DFT results

YAl3N4 (Cm), Nb on Al's site, an ordered alloy, on the 2a site with 4 N neighbours at a mean 1.95 Å / DD-RSH-CAM / shortest Nb–N bond length, q = +2 1.88 angstrom / off-center distance of the Nb dopant, charge state +2 0.14 angstrom / shortest Nb–N bond length, q = +1 2.00 angstrom / off-center distance of the Nb dopant, charge state +1 0.24 angstrom / shortest Nb–N bond length, q = 0 2.09 angstrom / off-center distance of the Nb dopant, charge state 0 0.26 angstrom